Relaxed structures from a DFT study of these cases:
- solid Fe(C13H9)(C5H5) (C13H9 has SMILES c1ccc2c(c1)cc1cccc[c-]12); molecular crystal
- gaseous Fe(C13H9)(C5H5) (C13H9 has SMILES c1ccc2c(c1)cc1cccc[c-]12)

They can include metastable forms, forms that only their symmetry keeps from distorting, and reference structures, such as a clean host or a free molecule. Many lattices were held, and may come from another functional.

The crystal (Fe(C13H9)(C5H5)), relaxed in rev-vdW-DF2 with the lattice free:
{"group": "Cmc2_1", "cell": {"a": 14.991, "b": 9.477, "c": 8.932}, "sites": [["C", "4a", 0, 0.011, 0.2036], ["C", "4a", 0, 0.4365, 0.1437], ["C", "8b", 0.0479, 0.2747, 0.9641], ["C", "8b", 0.0485, 0.1778, 0.3805], ["C", "8b", 0.0772, 0.374, 0.0756], ["C", "8b", 0.0776, 0.0706, 0.274], ["C", "8b", 0.1135, 0.2582, 0.4598], ["C", "8b", 0.1707, 0.0469, 0.2515], ["C", "8b", 0.2026, 0.2319, 0.4351], ["C", "8b", 0.2311, 0.1257, 0.3316], ["Fe", "4a", 0, 0.2238, 0.1696], ["H", "4a", 0, 0.0688, 0.6164], ["H", "4a", 0, 0.4885, 0.7364], ["H", "8b", 0.0902, 0.2068, 0.896], ["H", "8b", 0.0924, 0.339, 0.5397], ["H", "8b", 0.1462, 0.3932, 0.1084], ["H", "8b", 0.1924, 0.0348, 0.6728], ["H", "8b", 0.1975, 0.3931, 0.8168], ["H", "8b", 0.2473, 0.2068, 0.9959]]}

A free molecule (18 C, 1 Fe and 14 H atoms), relaxed in rev-vdW-DF2:
33
pbc="F F F"
H -1.971 3.724 1.994
H 3.602 -2.27 -1.897
H -2.472 3.691 -0.438
H 2.169 -1.301 -3.679
H -0.219 2.266 2.963
H 3.355 -1.577 0.468
H -1.233 2.2 -1.98
H 0.444 0.396 -3.151
H -0.262 -2.962 -0.914
H -2.289 -1.226 -1.39
H 0.253 -2.955 1.747
H -2.956 -0.064 0.967
H -1.419 -1.156 2.914
H 1.744 0.145 2.274
C -1.407 3.047 1.349
C 2.848 -1.53 -1.622
C -1.696 3.028 -0.05
C 2.024 -0.973 -2.648
C -0.439 2.237 1.893
C 2.712 -1.152 -0.308
C -1.014 2.199 -0.909
C 1.062 -0.034 -2.359
C -0.805 -2.392 -0.162
C -1.87 -1.468 -0.416
C -0.521 -2.377 1.246
C -2.227 -0.862 0.831
C -1.403 -1.429 1.861
C 1.32 0.383 1.3
C 0.303 1.37 1.037
C 1.736 -0.171 0.037
C 0.006 1.353 -0.389
C 0.897 0.395 -1.011
Fe -0.269 -0.536 0.441

A free molecule (18 C, 1 Fe and 14 H atoms), relaxed in rev-vdW-DF2:
33
pbc="F F F"
H -2.451 -3.871 0.891
H 4.011 2.362 -0.336
H -2.43 -2.398 2.891
H 2.953 2.793 1.869
H -0.906 -3.482 -1.005
H 3.238 0.514 -1.791
H -0.862 -0.488 3.057
H 1.084 1.389 2.688
H -2.794 -0.616 -1.649
H -0.898 0.266 -3.38
H -2.778 1.009 0.518
H 0.334 2.401 -2.243
H -0.843 2.876 0.15
H 1.22 -1.657 -1.993
C -1.751 -3.034 0.921
C 3.184 1.726 -0.015
C -1.739 -2.186 2.072
C 2.575 1.975 1.254
C -0.899 -2.82 -0.136
C 2.756 0.705 -0.829
C -0.875 -1.122 2.167
C 1.534 1.201 1.71
C -2.162 0.259 -1.516
C -1.155 0.72 -2.425
C -2.154 1.123 -0.366
C -0.51 1.852 -1.83
C -1.136 2.106 -0.56
C 0.996 -1.232 -1.016
C 0.023 -1.733 -0.077
C 1.685 -0.13 -0.393
C 0.031 -0.869 1.097
C 1.064 0.127 0.901
Fe -0.345 0.234 -0.625
